Computed values

crystal & case & functional & remark & surface density that minimises the energy per adsorbed molecule (2.56, 3.41 and 5.11 compared) [molecules/nm²] \\
\hline
clean alpha-Al$_2$O$_3$ (0001) & ordered monolayer of the thiol C18H38S (R-SH → RS* + H*, R = octadecyl, H* on a surface anion) & rev-vdW-DF2 & this kind of calculation missed its lab check & 3.41 \\